Simulation summary

| crystal | space group | case | functional | result |
|---|---|---|---|---|
| Sc4Pt4Sb3Te | P-43m | spin-orbit: if heavy | Eliashberg theory (on r2SCAN's linear response, with PBEsol's spin-orbit correction) | coherence length without defects in r2SCAN, with any correction for spin-orbit coupling 50 nm; spread of the superconducting gap over the Fermi surface in r2SCAN, with any correction for spin-orbit coupling 61 %; product of λ and the phonons' mean square energy 162 meV² |
| Sc2Pd4SnGe | P4/mmm | spin-orbit: if heavy | Eliashberg theory (on r2SCAN's linear response, with PBEsol's spin-orbit correction) | coherence length without defects in r2SCAN, with any correction for spin-orbit coupling 78 nm; spread of the superconducting gap over the Fermi surface in r2SCAN, with any correction for spin-orbit coupling 59 %; product of λ and the phonons' mean square energy in r2SCAN, with any correction for spin-orbit coupling 81 meV² |